Computed values

compound & symmetry & system & theory & remark & conduction band minimum below the vacuum level [eV] \\
\hline
(11-20)-oriented CsLiTiF6 surface & P312, no. 149 & 5.3 Å thick film & DFT (r2SCAN) & - & 3.75 \\
(110)-oriented AuO surface & I4_1/a, no. 88 & 9.6 Å thick film & hybrid DFT (HSE06) & - & 6.21 \\
(11-20)-oriented NaICl2 surface & P6_3/mmc, no. 194 & 10.9 Å thick film & DFT (PBEsol) & - & 4.26 \\
(100)-oriented HgS surface & Pmn2_1, no. 31 & 9.6 Å thick film & HSEsol & - & 4.95 \\
(010)-oriented CaMg2S3 surface & Immm, no. 71 & 8.1 Å thick film & DFT (r2SCAN) & - & 1.68 \\
Sr2SnS3 & C2/c & (001) surface, 11.9 Å film & DFT (r2SCAN) & - & 1.49 \\
(010)-oriented GaAl4As2Sb3 surface & Cm, no. 8 & 6.3 Å thick film & hybrid DFT (HSE06) & - & 4.74 \\
(110)-oriented K2LaO6At surface & Fm-3m, no. 225 & 9.2 Å thick film & hybrid DFT (HSE06) & - & 4.70 \\
RhClI2 & C2/m, no. 12 & isolated sheet, 1 layer thick & DFT (r2SCAN) & - & 4.46 \\
La2SnI2 & P-3m1, no. 164 & isolated sheet, 1 layer thick & HSE06+D3 & - & 4.13 \\
(110)-oriented BaSnNb2O8 surface & C2/m, no. 12 & 10.0 Å thick film & hybrid DFT (HSE06) & - & 2.19 \\
CsZnAs & C2/m & (010) surface, 6.3 Å film & DFT (PBEsol) & - & 2.81 \\
CaSb2F12 & C2 & sheet, 1 layer & HSE06+D3(BJ) & - & 4.97 \\
ordered WS1.5Te0.5 & Cm, no. 8 & isolated sheet, 1 layer thick & HSE06+D3(BJ) & doubtful & 4.15 \\
1T-VBr2 & - & isolated sheet, 4L & MS0 & not the ground state & 2.65 \\
Ba4GeBr4 & C2/m & (110) surface, 13.5 Å film & DFT (r2SCAN) & - & 1.93 \\
PbSbO2I & - & (110) film, about 11 Å thick (on the ordered crystal's own axes), with Cl for the outermost I & HISS & - & 2.94 \\
CdCl2-type CdBr2 & R-3m, no. 166 & isolated sheet, 3L & HSE06@PBE & - & 3.89 \\
Rb2TeO2F4 & - & (110)-oriented film, t_film ≈ 10 Å, surface ∥ parent {10-10}_hex & DFT-LDA & - & 3.19 \\
LiCN4H2O & - & B_C in a sheet, 1 out of 4 & HISS & doubtful & 3.58 \\
(010)-oriented ordered Mg0.5Cd0.5S surface & Cm, no. 8 & 4.1 Å thick film & DFT (r2SCAN) & - & 3.38 \\
Mg3Hf2TiN6 & C2/m & (100) surface, 6.6 Å film & DFT (r2SCAN) & - & 2.90 \\
Hf2TiSe6 & - & isolated sheet & r2SCAN+D3(BJ)-ATM & - & 5.24 \\
SiP & R-3m, no. 166 & isolated sheet, 2L & rVV10 & - & 4.30 \\